When the Sb monomer at an A step (square microfacet) on Al(111) is calculated with PBEsol (remark: the same calculation in r2SCAN+rVV10 missed its lab check on barriers), the hopping barrier on the upper terrace is 0.191 eV, the hopping barrier along the step's foot is 0.356 eV, the barrier for descending the step by a hop, from its upper edge is 0.507 eV, the Ehrlich-Schwoebel barrier by a hop (descent saddle less terrace saddle) is 0.319 eV, the barrier for descending the step by exchange, from its upper edge is 0.399 eV and the Ehrlich-Schwoebel barrier by exchange (descent saddle less terrace saddle) is 0.211 eV.